* Bi2Ge2O7 (#12): r²SCAN+D3(BJ)-ATM volume 14.5 Å³/atom
* Sr2OTe (#129): PET-OMat-S (machine-learned potential) mean lattice thermal conductivity at 300 K 2.860 W/(m K), lattice thermal conductivity across the c axis at 300 K 3.223 W/(m K), lattice thermal conductivity along the c axis at 300 K 2.135 W/(m K), mean lattice thermal conductivity at 300 K with a single isotope of each element 2.885 W/(m K)
* ScNi4Ga (F-43m): DFT (PBEsol) lowest optical phonon at the zone centre (negative if imaginary) 64.42 cm⁻¹, electron-phonon coupling constant λ 0.478, electrons' mean free path at 300 K 2.608 nm
* MgZn2Ge3As6 (#5): r2SCAN meta-GGA density of states within about 0.4 eV of the Fermi level 0.085 states/eV per atom
* NbV5In2 (#139): RPA@r²SCAN energy of mixing from Nb3In and V3In in the P4/mmm structure 10.26 meV/atom
* Nb2TaC3 (#71): DFT (PBEsol) phonon-limited resistivity at 300 K 17.7 μΩ cm
* BaTe3 (barium tritelluride) (#63): HSE06 hybrid DFT calculated band gap 0.54 eV
* cubic trivanadium silicide: MS-PBEl density of states within about 0.2 eV of the Fermi level 1.498 states/eV per atom
* TaNi (#63): HSE06 hybrid DFT (remark: without LO-TO splitting) top optical phonon 291 cm-1
* TaW2N3 (#155): WC (remark: doubtful: it includes the strain energy of another functional's geometry) energy of mixing from WN and TaN in the P-6m2 structure -4.964 meV/atom
* LuSbI6 (#5): rVV10 bulk modulus 14 GPa
* MgYAu2Zn2 (#164): HSE06 hybrid DFT (remark: doubtful: it includes the strain energy of another functional's geometry) energy of formation -0.58 eV/atom